Within r²SCAN+U, Cs3CuZn2F9 in C2/m is found to have a total magnetic moment per atom of 0.0 Bohr magnetons per atom.

Cr2B in Pnma was studied in r²SCAN, where its total magnetic moment per atom equals 0.0 Bohr magnetons per atom.

Within r²SCAN, Ag2Cr3SbS8 in R-3m is found to have a total magnetic moment per atom of 0.0 Bohr magnetons per atom.

Co2Pt in C2/m was studied in r²SCAN, where its total magnetic moment per atom equals 1.5 Bohr magnetons per atom.

Na3NpSn2Se6 in C2/m was studied in r²SCAN+rVV10, where its total magnetic moment per atom equals 0.0 Bohr magnetons per atom.

Ti4FeNi in F-43m was studied in r²SCAN, where its total magnetic moment per atom equals 0.0 Bohr magnetons per atom.

Within r²SCAN+U, MnTeO4 in P21/c is found to have a total magnetic moment per atom of 0.0 Bohr magnetons per atom.

Y4Mg3Pt in P4/mmm was studied in r²SCAN, where its total magnetic moment per atom equals 0.0 Bohr magnetons per atom.